DFT results

[r²SCAN] Zn7Al [Fm-3m]: density of states within about 0.4 eV of the Fermi level = 0.293 states/eV per atom
[r²SCAN] La2ScAg [P4mm]: computed band gap = 0.00 eV